First-principles data

PET-OMAD-S (machine-learned potential) gives ZnCu2SiSe2Te2 (Fmm2, no. 42) a compression modulus of 62 GPa.

PBEsol gives In2CaTe4 (Cccm, no. 66) a compression modulus of 28 GPa.

PBEsol gives Mg3BN3 (P4/mmm) a compression modulus of 119 GPa.

PET-OMat-S (machine-learned potential) gives HgCuAgSiTe4 (I-4, no. 82) a compression modulus of 42 GPa.

HSE06 predicts that ZnHfSc2 (P4/mmm, no. 123) has a compression modulus of 79 GPa.

PBEsol gives Ga2Au2Se3S (Cm, no. 8) a compression modulus of 31 GPa.

PET-OMAD-S (machine-learned potential) gives Al2PtLi (Fm-3m, no. 225) a compression modulus of 121 GPa.

r2SCAN predicts that BiInTi6 (Pm-3, no. 200) has a compression modulus of 115 GPa.

PET-OMAD-S (machine-learned potential) predicts that MgCd3Te4 (I-42m) has a compression modulus of 38 GPa.

PBEsol predicts that YSc2In2N5 (R-3m) has a compression modulus of 189 GPa.

PBEsol predicts that PbZn2GeP4 (I-4, no. 82) has a compression modulus of 73 GPa.

PBEsol predicts that Fe3Ru3ZrHf2Si3 (Imm2, no. 44) has a compression modulus of 234 GPa.

PET-OMat-S (machine-learned potential) predicts that Li2NaAs (R3m, no. 160) has a compression modulus of 22 GPa.

HSE06 gives Cu4PdCa (F-43m, no. 216) a compression modulus of 94 GPa.

PET-OMat-S (machine-learned potential) gives AlTiIn2Sb2P2 (P1, no. 1) a compression modulus of 51 GPa.

MACE-MPA-0 (machine-learned potential) gives MgHfZn (P4/nmm) (remark: doubtful: it relaxed to a cell whose proportions differ from the given one's by over 8%) a compression modulus of 69 GPa.

PBEsol gives Sn3NiCa (I4mm, no. 107) a compression modulus of 68 GPa.

PET-OMat-S (machine-learned potential) gives PdBa2Se (R-3m, no. 166) a compression modulus of 30 GPa.

HSE06+D3(BJ) predicts that GaInTe2S (Cm, no. 8) has a compression modulus of 37 GPa.

PBEsol predicts that Mo2SiGe (Cmmm) has a compression modulus of 200 GPa.

PET-OMat-S (machine-learned potential) predicts that ordered RhSn1.5Ge0.5 (Fmm2, no. 42) has a compression modulus of 112 GPa.

HSE06 gives Ti2PtAl3 (Cmmm) a compression modulus of 147 GPa.

HSE06 gives ZnSc3S (Pm-3m, no. 221) a compression modulus of 80 GPa.

MACE-MPA-0 (machine-learned potential) predicts that Pt3Y2Ca (P4/mmm, no. 123) has a compression modulus of 81 GPa.